Relaxed structures from a DFT study of Ca on Sn's site in Zn2SnO4 (P4122)

They can include metastable forms and reference structures, such as a clean host or a free molecule. Learned potentials proposed many of the starting structures, and made any amorphous part.

A periodic cell (CaO64Sn15Zn32, charge +1, net moment 1 μB), relaxed in HSE06 with forces of up to 0.20 eV/Å left:
112
Lattice="6.133 6.133 -8.6148 6.133 -6.133 -8.6148 -6.133 6.133 -8.6148" pbc="T T T"
Zn 4.794 6.154 -23.724
O 4.546 3.214 -21.649
O 4.58 6.067 -21.628
Zn 6.135 4.75 -21.533
O 7.709 3.186 -21.43
Zn 4.589 7.661 -20.486
O 2.949 4.55 -19.493
O 6.214 4.574 -19.452
Sn 7.553 3.065 -19.383
O 6.14 1.584 -19.264
O 9.032 1.577 -19.281
O 2.953 7.728 -19.294
Zn 4.615 4.595 -18.305
O 1.353 3.048 -17.388
O 7.641 0.134 -17.255
O 7.767 2.982 -17.32
O 1.559 6.189 -17.307
O 1.584 8.989 -17.339
O 10.755 0.135 -17.207
Sn 9.198 1.446 -17.231
Ca 3.065 1.727 -17.231
O 4.571 6.189 -17.155
Sn 3.065 7.517 -17.23
Zn 6.239 1.651 -17.142
O 4.777 3.048 -17.074
Zn 1.515 4.595 -16.157
Zn 1.572 10.31 -15.926
O -0.01 1.584 -15.198
O 9.364 1.577 -15.18
O 3.177 7.727 -15.168
O 5.963 -1.486 -15.087
O 6.067 1.563 -15.119
Sn -1.423 3.065 -15.079
Zn -1.379 6.149 -15.081
Zn 4.754 6.138 -15.059
O -0.067 7.734 -15.133
Sn -1.464 9.207 -15.088
O 9.334 -1.562 -15.008
O 3.312 1.569 -15.013
Sn 4.701 3.098 -15.027
O -0.084 4.574 -15.01
O 3.182 4.55 -14.969
O 6.076 4.586 -14.978
O -0.07 10.689 -15.04
O 3.193 -1.617 -14.897
Zn 4.69 0.1 -14.86
Zn 1.609 1.551 -13.986
Zn 7.718 1.553 -14.005
Zn 1.541 7.661 -13.976
O 4.56 -2.941 -12.995
O -1.58 3.186 -13.032
O 4.577 3.256 -12.958
O -1.581 6.049 -12.988
O 4.545 6.075 -12.964
O 7.685 -2.877 -12.889
Sn 3.072 -1.461 -12.853
Zn 6.144 -1.373 -12.939
Sn 9.21 -1.423 -12.942
O 1.578 -0.083 -12.859
O 4.561 -0.088 -12.866
O 7.718 -0.058 -12.883
O 7.703 3.192 -12.852
Zn -0.005 4.75 -12.929
Sn 3.053 4.71 -12.905
Zn 6.119 4.76 -12.908
O 1.584 3.214 -12.813
O 1.55 6.067 -12.834
Zn -1.612 7.684 -11.861
Zn 4.572 1.588 -11.824
Zn 4.545 7.686 -11.842
O 6.187 -1.547 -10.869
O -3.196 4.517 -10.95
Sn 7.561 -3.035 -10.82
O 2.916 -1.596 -10.827
Zn 1.376 0.016 -10.766
Zn 7.508 0.005 -10.788
Sn 1.461 3.074 -10.759
Sn 7.584 3.071 -10.788
O 0.068 4.556 -10.807
O 2.929 4.572 -10.839
O 6.3 4.648 -10.76
O -3.315 7.702 -10.834
O 6.195 -4.57 -10.728
O 0.064 1.601 -10.714
O 2.926 1.593 -10.671
O 6.211 1.598 -10.727
Zn 1.335 6.154 -10.738
Zn -1.575 4.177 -9.921
Zn 4.589 -1.51 -9.705
Zn 4.61 4.613 -9.699
Zn 6.024 -4.481 -8.704
O 1.57 0.098 -8.665
O 1.581 2.957 -8.697
O -2.411 5.678 -8.653
O 4.56 0.098 -8.567
Zn 0.003 1.385 -8.603
Zn 6.127 1.385 -8.63
Sn 3.065 1.465 -8.616
O -3.723 5.677 -8.578
O 4.496 -3.151 -8.527
O -1.587 2.856 -8.508
O 4.549 2.957 -8.535
Zn 1.541 -1.51 -7.527
Zn 1.521 4.613 -7.533
O 3.204 1.592 -6.561
O -0.081 1.599 -6.505
O 3.213 -1.596 -6.406
Sn -1.454 3.07 -6.444
Zn 1.558 1.588 -5.408
Sn 3.058 -1.461 -4.379
O 1.569 -0.088 -4.367
Zn 1.44 0.101 -2.373

A periodic cell (CaO64Sn15Zn32), relaxed in HSE06 with forces of up to 0.25 eV/Å left:
112
Lattice="6.133 6.133 -8.6148 6.133 -6.133 -8.6148 -6.133 6.133 -8.6148" pbc="T T T"
Zn 4.796 6.149 -23.722
O 4.561 3.221 -21.657
O 4.581 6.07 -21.626
Zn 6.143 4.748 -21.548
O 7.708 3.181 -21.423
Zn 4.58 7.674 -20.473
O 2.85 1.611 -19.469
O 2.947 4.556 -19.498
O 6.215 4.573 -19.454
Sn 7.557 3.066 -19.379
O 6.152 1.585 -19.265
O 9.041 1.578 -19.279
O 2.94 7.697 -19.299
Zn 4.61 4.591 -18.306
O 1.346 3.061 -17.399
O 7.645 0.127 -17.254
O 7.763 2.977 -17.316
O 1.561 6.19 -17.299
O 1.581 8.992 -17.339
O 10.751 0.128 -17.208
Sn 9.198 1.44 -17.231
Zn 6.219 1.636 -17.153
Ca 3.064 1.713 -17.23
O 4.569 6.19 -17.163
Sn 3.065 7.527 -17.231
O 4.783 3.06 -17.064
Zn 1.52 4.591 -16.156
Zn 1.603 10.509 -16.056
O -0.022 1.585 -15.197
O 9.355 1.578 -15.182
O 3.19 7.696 -15.163
O 5.968 -1.511 -15.091
O 6.036 1.525 -15.136
Sn -1.427 3.067 -15.082
Zn -1.378 6.148 -15.077
Zn 4.749 6.124 -15.063
O -0.069 7.722 -15.133
Sn -1.445 9.211 -15.097
O -0.056 10.693 -15.062
O 9.342 -1.561 -15.011
Zn 4.57 0.032 -15.035
O 3.279 1.611 -14.992
Sn 4.704 3.082 -15.012
O -0.085 4.573 -15.008
O 3.184 4.555 -14.962
O 6.078 4.579 -14.957
O 3.183 -1.663 -14.88
Zn 7.686 1.546 -14.022
Zn 1.597 1.556 -13.983
Zn 1.55 7.674 -13.989
O 4.566 -2.954 -12.986
Zn 6.137 -1.342 -12.976
O -1.578 3.181 -13.039
O -1.581 6.048 -12.988
O 4.54 6.074 -12.953
O 7.687 -2.876 -12.903
Sn 3.078 -1.467 -12.86
Sn 9.212 -1.426 -12.942
O 1.578 -0.086 -12.859
O 4.549 -0.083 -12.929
O 7.723 -0.058 -12.894
O 7.697 3.179 -12.861
O 4.575 3.258 -12.945
Zn -0.014 4.748 -12.913
Sn 3.05 4.707 -12.903
Zn 6.126 4.791 -12.871
O 1.568 3.221 -12.805
O 1.548 6.07 -12.836
Zn -1.601 7.69 -11.864
Zn 4.568 1.565 -11.85
Zn 4.577 7.678 -11.824
O -3.186 4.47 -10.967
O 6.184 -1.554 -10.89
Sn 7.56 -3.05 -10.836
O 2.921 -1.593 -10.829
Zn 1.375 0.016 -10.77
Zn 7.513 -0.009 -10.784
Sn 7.58 3.049 -10.794
Sn 1.444 3.079 -10.75
O 0.053 4.56 -10.786
O 2.922 4.572 -10.835
O 6.295 4.623 -10.756
O 6.227 -4.607 -10.712
O 0.066 1.59 -10.714
O 2.922 1.595 -10.671
O 6.203 1.576 -10.737
Zn 1.335 6.149 -10.74
Zn -1.606 4.377 -9.791
Zn 4.601 -1.516 -9.711
Zn 4.613 4.606 -9.706
Zn 6.042 -4.497 -8.695
O 1.569 0.092 -8.663
O 1.581 2.952 -8.692
O -3.809 5.756 -8.665
O 4.561 0.092 -8.569
Zn -0.006 1.388 -8.602
Zn 6.136 1.388 -8.63
Sn 3.065 1.459 -8.617
O -2.324 5.757 -8.566
O 4.499 -3.156 -8.531
O -1.584 2.86 -8.508
O 4.549 2.951 -8.54
Zn 1.529 -1.516 -7.521
Zn 1.518 4.606 -7.525
O 3.208 1.594 -6.562
O -0.073 1.576 -6.496
O 3.209 -1.593 -6.404
Sn -1.45 3.049 -6.438
Zn 1.563 1.564 -5.383
Sn 3.053 -1.466 -4.374
O 1.582 -0.083 -4.304
Zn 1.56 0.032 -2.198

A periodic cell (CaO64Sn15Zn32, charge -1, net moment 1 μB), relaxed in HSE06 with forces of up to 0.13 eV/Å left:
112
Lattice="6.133 6.133 -8.6148 6.133 -6.133 -8.6148 -6.133 6.133 -8.6148" pbc="T T T"
Zn 4.774 6.148 -23.697
O 4.541 3.205 -21.64
O 4.572 6.066 -21.597
Zn 6.129 4.737 -21.524
O 7.713 3.195 -21.443
O 2.945 4.553 -19.488
O 6.195 1.57 -19.357
Sn 7.564 3.061 -19.382
O 6.213 4.565 -19.443
O 9.055 1.581 -19.288
O 2.942 7.725 -19.293
Zn 4.599 4.555 -18.28
O 1.408 3.007 -17.371
O 7.732 0.073 -17.287
O 7.743 2.933 -17.331
O 1.57 6.207 -17.292
O 1.581 9.031 -17.327
O 10.756 0.111 -17.198
Ca 3.073 1.448 -17.227
Zn 6.074 1.372 -17.234
Sn 9.2 1.446 -17.229
O 4.568 6.208 -17.186
Sn 3.072 7.559 -17.237
O 4.687 -0.056 -17.13
O 4.706 3.003 -17.111
Zn 1.543 4.563 -16.179
Zn 7.67 4.566 -16.152
Zn 1.531 10.562 -16.069
O 9.363 1.574 -15.172
O 3.189 7.713 -15.177
Zn 4.714 0.02 -15.109
O -0.043 1.581 -15.142
O 6.099 1.572 -15.109
Sn 4.698 3.048 -15.085
Sn -1.432 3.065 -15.071
Zn -1.383 6.132 -15.079
Zn 4.746 6.116 -15.086
O -0.079 7.716 -15.132
Sn -1.466 9.196 -15.078
O 9.336 -1.572 -14.999
O 3.282 1.579 -14.994
O -0.077 4.567 -15.018
O 3.195 4.555 -14.989
O 6.068 4.566 -15.006
O -0.092 10.68 -15.007
Zn 1.613 1.555 -13.998
Zn 7.7 1.556 -14.004
Zn 1.552 7.679 -13.994
O 4.526 -2.948 -13.023
O 4.564 -0.094 -12.954
O -1.578 3.196 -13.016
O 4.577 3.236 -12.998
O -1.57 6.052 -12.986
O 4.549 6.069 -12.984
O 7.704 -2.894 -12.865
Sn 3.07 -1.448 -12.915
Zn 6.143 -1.367 -12.946
Sn 9.207 -1.431 -12.931
O 1.57 -0.087 -12.868
O 7.729 -0.057 -12.871
Sn -3.062 4.688 -12.926
Zn 0.008 4.748 -12.923
Sn 3.071 4.689 -12.933
Zn 6.122 4.738 -12.939
O 1.577 6.06 -12.871
O 1.589 3.209 -12.825
O 7.75 3.191 -12.825
Zn 4.589 1.562 -11.883
Zn 4.553 7.684 -11.86
Zn -1.544 1.552 -11.843
Zn -1.608 7.682 -11.839
O 2.932 -1.593 -10.859
O 6.203 -1.556 -10.866
O -3.2 4.562 -10.858
O 2.947 4.551 -10.863
O 6.221 4.57 -10.851
O -3.309 7.689 -10.852
Sn 7.579 -3.064 -10.788
Zn 1.389 -0.003 -10.773
Zn 7.52 0.002 -10.778
Sn 1.46 3.069 -10.774
Sn 7.586 3.078 -10.771
O 0.09 4.549 -10.84
Zn 1.373 6.134 -10.766
O 6.173 -4.552 -10.745
O 0.088 1.575 -10.721
O 2.942 1.585 -10.681
O 6.212 1.587 -10.73
Zn 4.599 -1.544 -9.717
Zn -1.514 4.571 -9.674
Zn 4.606 4.598 -9.711
Zn 6.107 -4.579 -8.659
O 1.581 0.074 -8.666
O 1.589 2.934 -8.713
O -4.754 5.984 -8.684
O 4.564 0.078 -8.572
Zn 0.003 1.387 -8.615
Sn 3.07 1.446 -8.624
Zn 6.135 1.386 -8.629
O 4.53 -3.18 -8.523
O -1.582 2.902 -8.52
O 4.55 2.943 -8.527
Zn 1.525 4.593 -7.536
O 3.195 1.583 -6.564
O -0.079 1.568 -6.514
Sn -1.45 3.061 -6.462
O 3.207 -1.598 -6.372
O -2.96 4.516 -6.36
O -0.075 4.539 -6.388
Zn 1.545 1.571 -5.383
O 1.564 -0.095 -4.326
Zn 1.393 0.055 -2.263

A periodic cell (CaO64Sn15Zn32, charge -2), relaxed in HSE06 with forces of up to 0.12 eV/Å left:
112
Lattice="6.133 6.133 -8.6148 6.133 -6.133 -8.6148 -6.133 6.133 -8.6148" pbc="T T T"
Zn 4.761 6.14 -23.704
O 4.543 3.21 -21.638
O 4.557 6.066 -21.591
Zn 6.127 4.752 -21.538
O 7.71 3.2 -21.446
O 2.937 4.561 -19.478
O 6.198 1.578 -19.369
Sn 7.562 3.07 -19.385
O 6.209 4.573 -19.448
O 9.049 1.59 -19.296
O 2.94 7.714 -19.291
Zn 4.589 4.549 -18.279
O 1.42 3.004 -17.354
O 7.721 0.087 -17.291
O 7.738 2.95 -17.333
O 1.567 6.211 -17.283
O 1.578 9.035 -17.329
O 10.677 0.087 -17.174
Zn 0.056 1.388 -17.227
Ca 3.066 1.367 -17.232
Zn 6.075 1.388 -17.237
Sn 9.199 1.459 -17.232
O 4.565 6.211 -17.182
Sn 3.066 7.563 -17.232
O 4.743 -0.067 -17.119
O 4.712 3.003 -17.112
Zn 1.543 4.549 -16.185
Zn 1.521 10.713 -16.179
Zn 7.666 4.571 -16.143
O 9.349 1.59 -15.169
O 3.193 7.713 -15.173
Zn 4.732 0.024 -15.105
O -0.066 1.578 -15.096
O 6.101 1.581 -15.096
Sn 4.693 3.049 -15.092
Sn -1.43 3.069 -15.081
Zn -1.391 6.133 -15.077
Zn 4.746 6.123 -15.08
O -0.084 7.712 -15.129
Sn -1.458 9.205 -15.075
O 9.323 -1.579 -14.986
O 3.286 1.577 -14.989
O -0.077 4.573 -15.018
O 3.195 4.56 -14.986
O 6.064 4.573 -14.996
O -0.09 10.684 -15.006
Zn 1.609 1.557 -14.012
Zn 7.703 1.559 -13.999
Zn 1.549 7.69 -14.001
O 4.519 -2.942 -13.024
O 4.566 -0.093 -12.951
O -1.579 3.2 -13.019
O 4.57 3.238 -12.998
O -1.569 6.056 -12.986
O 4.543 6.075 -12.982
O 7.693 -2.895 -12.853
Sn 3.062 -1.442 -12.929
Zn 6.138 -1.382 -12.928
Sn 9.196 -1.44 -12.919
O 1.568 -0.077 -12.864
O 7.722 -0.057 -12.868
Sn -3.064 4.692 -12.921
Sn 3.067 4.693 -12.93
Zn 0.005 4.752 -12.927
Zn 6.126 4.75 -12.922
O 1.575 6.066 -12.873
O 1.589 3.209 -12.827
O 7.745 3.191 -12.826
Zn 4.59 1.566 -11.883
Zn 4.562 7.692 -11.851
Zn -1.55 1.557 -11.85
Zn -1.61 7.691 -11.838
O 2.929 -1.584 -10.865
O 6.2 -1.559 -10.855
O -3.173 4.522 -10.867
O 6.199 4.538 -10.859
O 2.942 4.554 -10.862
O -3.288 7.71 -10.861
O 6.164 -4.551 -10.755
Sn 7.573 -3.082 -10.76
Zn 1.39 0 -10.772
Zn 7.519 -0.009 -10.77
Sn 1.457 3.073 -10.775
Sn 7.584 3.072 -10.772
O 0.088 4.551 -10.844
Zn 1.372 6.14 -10.761
O 0.083 1.579 -10.722
O 2.938 1.589 -10.677
O 6.21 1.575 -10.73
Zn 4.599 -1.562 -9.707
Zn -1.522 4.58 -9.671
Zn 4.611 4.613 -9.696
O 1.574 0.079 -8.664
O 1.587 2.942 -8.711
O -4.744 6.067 -8.731
O 4.558 0.079 -8.571
Zn -0.002 1.389 -8.612
Sn 3.066 1.449 -8.617
Zn 6.134 1.39 -8.623
O 4.527 -3.183 -8.518
O -1.579 2.902 -8.522
O 4.546 2.941 -8.525
Zn 1.522 4.613 -7.539
O 3.193 1.589 -6.558
O -0.078 1.575 -6.506
Sn -1.452 3.072 -6.464
O 3.203 -1.585 -6.37
O -2.961 4.523 -6.368
O -0.068 4.538 -6.377
Zn 1.542 1.565 -5.352
O 1.565 -0.093 -4.284
Zn 1.399 0.024 -2.131

A periodic cell (CaO64Sn15Zn32, charge -1, net moment 1 μB), relaxed in HSE06 with forces of up to 0.14 eV/Å left:
112
Lattice="6.133 6.133 -8.6148 6.133 -6.133 -8.6148 -6.133 6.133 -8.6148" pbc="T T T"
Zn 4.759 6.141 -23.702
O 4.529 3.213 -21.643
O 4.548 6.061 -21.596
Zn 6.117 4.749 -21.537
O 7.71 3.192 -21.442
Zn 4.582 7.681 -20.474
O 2.933 4.554 -19.483
Sn 7.556 3.063 -19.384
O 6.205 4.566 -19.447
O 6.18 1.575 -19.325
O 9.05 1.595 -19.301
O 2.938 7.713 -19.296
Zn 4.587 4.546 -18.283
O 7.711 0.115 -17.283
O 1.445 2.991 -17.348
O 7.747 2.954 -17.326
O 1.553 6.202 -17.285
O 1.581 9.031 -17.333
O 10.689 0.084 -17.176
Zn 0.061 1.382 -17.224
Ca 3.051 1.393 -17.22
Zn 6.16 1.492 -17.188
Sn 9.221 1.455 -17.24
O 4.56 6.203 -17.177
Sn 3.051 7.542 -17.235
O 4.714 2.982 -17.102
Zn 1.53 4.551 -16.186
Zn 1.501 10.704 -16.181
Zn 7.676 4.588 -16.142
O 9.351 1.592 -15.172
O 3.184 7.729 -15.179
O 5.984 -1.502 -15.109
O -0.058 1.575 -15.098
O 6.084 1.586 -15.095
Sn -1.424 3.065 -15.077
Sn 4.69 3.085 -15.079
Zn -1.394 6.133 -15.081
Zn 4.749 6.149 -15.076
O -0.091 7.713 -15.13
Sn -1.465 9.203 -15.079
O 3.169 -1.577 -14.981
O 9.307 -1.583 -14.992
Zn 4.706 0.086 -14.957
O 3.303 1.565 -14.988
O -0.08 4.573 -15.018
O 3.189 4.561 -14.988
O 6.066 4.591 -14.999
O -0.097 10.682 -15.005
Zn 1.601 1.553 -13.999
Zn 7.712 1.56 -13.994
Zn 1.538 7.684 -14.004
O 4.535 -2.918 -13.041
O -1.581 3.203 -13.017
O 4.567 3.243 -13
O -1.566 6.055 -12.983
O 4.543 6.084 -12.987
O 7.673 -2.886 -12.861
Sn 3.048 -1.449 -12.92
Zn 6.129 -1.404 -12.902
Sn 9.185 -1.435 -12.924
O 1.564 -0.081 -12.86
O 4.567 -0.098 -12.921
O 7.694 -0.07 -12.882
Zn 0.006 4.749 -12.936
Sn 3.068 4.705 -12.927
Zn 6.125 4.761 -12.916
O 1.569 6.069 -12.865
O 1.598 3.212 -12.832
O 7.75 3.196 -12.824
Zn 4.586 1.582 -11.861
Zn -1.607 7.694 -11.852
O 2.924 -1.594 -10.863
O -3.167 4.519 -10.869
O 6.209 4.544 -10.856
O 2.94 4.562 -10.859
O 6.171 -4.551 -10.753
Sn 7.575 -3.084 -10.757
O 6.2 -1.568 -10.841
Zn 1.382 -0.001 -10.768
Zn 7.511 -0.012 -10.772
Sn 1.466 3.069 -10.785
Sn 7.577 3.064 -10.772
O 0.093 4.549 -10.844
Zn 1.374 6.146 -10.756
O -3.271 7.712 -10.844
O 0.08 1.587 -10.72
O 2.938 1.589 -10.676
O 6.208 1.572 -10.729
Zn -1.526 4.429 -9.767
Zn 4.595 -1.56 -9.698
Zn 4.613 4.608 -9.697
O 1.568 0.087 -8.664
O 1.586 2.946 -8.719
O -4.713 6.071 -8.729
O 4.553 0.08 -8.572
Zn -0.006 1.388 -8.613
Sn 3.066 1.449 -8.614
Zn 6.126 1.392 -8.624
O 4.537 -3.188 -8.516
O -1.596 2.889 -8.537
O 4.539 2.942 -8.524
O -1.333 5.978 -8.514
Zn 1.544 4.617 -7.565
O 3.184 1.59 -6.556
O -0.085 1.616 -6.512
Sn -1.476 3.091 -6.484
O 3.207 -1.59 -6.376
Zn 1.537 1.564 -5.357
Sn 3.069 -1.434 -4.318
O 1.567 -0.09 -4.284
Zn -1.562 1.567 -3.243
Zn 1.402 0.028 -2.131

A periodic cell (CaO64Sn15Zn32, charge +2), relaxed in HSE06 with forces of up to 0.17 eV/Å left:
112
Lattice="6.133 6.133 -8.6148 6.133 -6.133 -8.6148 -6.133 6.133 -8.6148" pbc="T T T"
Zn 4.785 6.161 -23.723
O 6.031 4.554 -23.623
O 4.521 3.209 -21.635
O 4.568 6.066 -21.627
Zn 6.119 4.754 -21.516
O 7.707 3.193 -21.438
Zn 4.592 7.651 -20.5
O 2.941 4.543 -19.485
O 6.208 4.579 -19.453
Sn 7.545 3.066 -19.383
O 6.137 1.585 -19.262
O 9.026 1.581 -19.286
O 2.959 7.758 -19.288
Zn 4.614 4.605 -18.308
O 1.36 3.046 -17.381
O 7.64 0.137 -17.257
O 7.767 2.983 -17.32
O 1.554 6.204 -17.303
O 1.6 9.018 -17.328
O 10.754 0.138 -17.205
Sn 9.197 1.445 -17.231
Ca 3.063 1.742 -17.23
O 4.576 6.203 -17.158
Sn 3.065 7.512 -17.23
Zn 6.25 1.657 -17.143
O 4.768 3.045 -17.082
Zn 1.515 4.605 -16.153
Zn 1.524 10.15 -15.777
O -0.007 1.586 -15.201
O 9.368 1.581 -15.176
O 3.171 7.756 -15.172
O 5.954 -1.465 -15.087
O 6.086 1.584 -15.119
Sn -1.417 3.067 -15.078
Zn 4.763 6.149 -15.063
Zn -1.374 6.153 -15.084
O -0.06 7.759 -15.137
Sn -1.493 9.204 -15.075
O 9.313 -1.564 -15
O 3.33 1.536 -15.029
Sn 4.708 3.105 -15.034
O 3.186 4.545 -14.978
O -0.081 4.581 -15.009
O 6.078 4.595 -14.994
O 3.173 -1.614 -14.899
Zn 4.745 0.127 -14.816
Zn 1.609 1.547 -13.989
Zn 7.732 1.561 -13.994
Zn 1.537 7.651 -13.961
O 4.555 -2.923 -12.999
O -1.58 3.193 -13.023
O 4.585 3.251 -12.969
O -1.578 6.055 -12.989
O 4.555 6.08 -12.978
O 7.678 -2.881 -12.878
Zn 6.14 -1.383 -12.917
Sn 9.197 -1.417 -12.937
O 1.574 -0.078 -12.857
O 4.568 -0.081 -12.853
O 7.707 -0.053 -12.869
Sn 3.067 4.715 -12.912
Zn 6.122 4.749 -12.93
Zn 0.011 4.753 -12.947
Sn 3.069 -1.447 -12.848
O 1.608 3.21 -12.828
O 7.708 3.21 -12.849
O 1.562 6.066 -12.835
Zn -1.613 7.68 -11.857
Zn 4.528 7.694 -11.852
Zn 4.58 1.599 -11.814
O 6.184 -1.54 -10.853
O -3.18 4.522 -10.946
Sn 7.552 -3.033 -10.813
O 2.909 -1.595 -10.826
Zn 1.368 0.02 -10.762
Zn 7.5 0.014 -10.784
Sn 1.49 3.071 -10.774
Sn 7.579 3.084 -10.791
O 0.099 4.553 -10.841
O 2.949 4.569 -10.848
O 6.308 4.666 -10.759
O -3.336 7.668 -10.817
O 6.175 -4.551 -10.729
O 0.057 1.626 -10.711
O 2.934 1.585 -10.672
O 6.215 1.614 -10.714
Zn 1.345 6.16 -10.74
Zn -1.526 4.013 -10.075
Zn 4.577 -1.507 -9.701
Zn 4.612 4.616 -9.691
Zn 6.01 -4.474 -8.705
O 1.57 0.104 -8.669
O 1.584 2.959 -8.708
O 4.559 0.103 -8.563
Zn 0.012 1.395 -8.602
Zn 6.117 1.393 -8.629
Sn 3.066 1.466 -8.615
O -3.65 5.551 -8.58
O -2.428 5.552 -8.649
O 4.494 -3.149 -8.526
O -1.599 2.884 -8.519
O 4.547 2.96 -8.526
Zn 1.55 -1.506 -7.532
Zn 1.516 4.615 -7.542
O 3.196 1.585 -6.559
O -0.084 1.616 -6.517
O 3.218 -1.595 -6.406
Sn -1.451 3.084 -6.441
Zn 1.551 1.599 -5.417
Sn 3.061 -1.446 -4.384
O 1.562 -0.08 -4.378
Zn 1.383 0.124 -2.414

A periodic cell (CaO64Sn15Zn32, charge +2, net moment 2 μB), relaxed in HSE06 with forces of up to 0.12 eV/Å left:
112
Lattice="6.133 6.133 -8.6148 6.133 -6.133 -8.6148 -6.133 6.133 -8.6148" pbc="T T T"
Zn 4.783 6.162 -23.724
O 6.016 4.548 -23.61
O 4.508 3.204 -21.628
O 4.563 6.061 -21.631
Zn 6.113 4.755 -21.513
O 7.703 3.193 -21.44
Zn 4.592 7.64 -20.516
O 2.942 4.549 -19.483
O 6.207 4.585 -19.453
Sn 7.545 3.069 -19.385
O 6.133 1.586 -19.261
O 9.023 1.581 -19.286
O 2.973 7.764 -19.287
Zn 4.615 4.613 -18.306
O 1.357 3.049 -17.377
O 7.641 0.138 -17.259
O 7.768 2.988 -17.324
O 1.551 6.207 -17.306
O 1.606 9.024 -17.33
O 10.753 0.139 -17.203
Sn 9.196 1.451 -17.231
Ca 3.063 1.763 -17.23
O 4.578 6.206 -17.155
Sn 3.064 7.513 -17.231
Zn 6.255 1.663 -17.146
O 4.771 3.048 -17.084
Zn 1.514 4.614 -16.156
Zn 1.498 10.032 -15.697
O -0.004 1.586 -15.201
O 9.372 1.581 -15.175
O 3.157 7.764 -15.174
O 5.948 -1.461 -15.089
O 6.102 1.6 -15.121
Sn -1.416 3.069 -15.077
Zn -1.372 6.158 -15.085
Zn 4.767 6.154 -15.064
O -0.051 7.778 -15.137
Sn -1.514 9.202 -15.065
O 9.302 -1.563 -15.001
O 3.344 1.536 -15.041
Sn 4.714 3.113 -15.038
O 3.187 4.549 -14.979
O -0.079 4.585 -15.008
O 6.081 4.602 -14.997
O 3.153 -1.627 -14.898
Zn 4.781 0.15 -14.792
Zn 1.622 1.545 -13.996
Zn 7.744 1.566 -13.988
Zn 1.537 7.64 -13.947
O 4.555 -2.918 -12.997
O -1.574 3.193 -13.022
O 4.593 3.252 -12.972
O -1.574 6.058 -12.992
O 4.559 6.08 -12.978
O 7.669 -2.881 -12.873
Zn 6.134 -1.392 -12.911
Sn 9.189 -1.422 -12.936
O 1.57 -0.075 -12.855
O 7.704 -0.052 -12.869
Sn 3.073 4.711 -12.912
Zn 6.128 4.741 -12.936
Zn 0.017 4.756 -12.948
Sn 3.067 -1.444 -12.849
O 4.564 -0.078 -12.845
O 1.622 3.204 -12.834
O 7.707 3.215 -12.85
O 1.567 6.062 -12.831
Zn -1.626 7.678 -11.851
Zn 4.518 7.698 -11.859
Zn 4.586 1.604 -11.81
O 6.182 -1.531 -10.85
O -3.157 4.506 -10.949
O 0.114 4.548 -10.853
Sn 7.549 -3.021 -10.807
O 2.906 -1.593 -10.827
Zn 1.367 0.024 -10.762
Zn 7.495 0.021 -10.782
Sn 1.51 3.071 -10.783
Sn 7.589 3.091 -10.792
O 2.961 4.571 -10.847
O 6.315 4.672 -10.757
O -3.348 7.668 -10.805
O 6.16 -4.534 -10.727
O 0.047 1.645 -10.71
O 2.939 1.58 -10.671
O 6.219 1.625 -10.713
Zn 1.346 6.162 -10.738
Zn -1.501 3.895 -10.153
Zn 4.574 -1.505 -9.7
Zn 4.62 4.617 -9.687
Zn 6.007 -4.47 -8.701
O 1.57 0.104 -8.673
O 1.583 2.96 -8.713
O 4.56 0.103 -8.559
Zn 0.014 1.397 -8.598
Zn 6.115 1.397 -8.633
Sn 3.066 1.466 -8.614
O -3.647 5.518 -8.602
O -2.45 5.522 -8.633
O 4.493 -3.146 -8.524
O -1.608 2.89 -8.517
O 4.547 2.961 -8.521
Zn 1.555 -1.504 -7.532
Zn 1.509 4.616 -7.546
O 3.19 1.58 -6.56
O -0.09 1.625 -6.518
O 3.223 -1.594 -6.405
Sn -1.459 3.091 -6.44
Zn 1.543 1.604 -5.421
Sn 3.061 -1.443 -4.383
O 1.565 -0.077 -4.386
Zn 1.349 0.149 -2.439
